PBEsol predicts that Mg$_{7}$MnO$_{8}$ (P4/mmm) (uniaxial strain ∥ [110]: +1%) has a reflectance at 589 nm of 9.699 %, a refractive index at 589 nm of 1.905, an extinction coefficient at 589 nm of 0.002, a refractive index at 193 nm of 2.001 and an extinction coefficient at 193 nm of 0.495.

r2SCAN predicts that FeMnSb$_{2}$O$_{8}$ (Cmmm) has a density of 5.947 g/cm³, a mean distance to the nearest neighbour of 1.975 Å, a lattice constant a of 6.455 Å, a lattice constant b of 6.865 Å, a lattice constant c of 6.078 Å and a mean distance from the Fe site to its 6 nearest neighbours of 2.028 Å.